DFT results

According to r²SCAN, S at the Σ3 (111)[1-10] STGB in bcc W (interstitial dopant, areal concentration 2.87×10¹⁸ m⁻²) has a nearest-neighbour S–W spacing (minimum) of 2.26 Å, a Bader charge q_B of the S impurity of -1.24 e and a change in grain boundary normal expansion with respect to the clean boundary of 0.22 Å.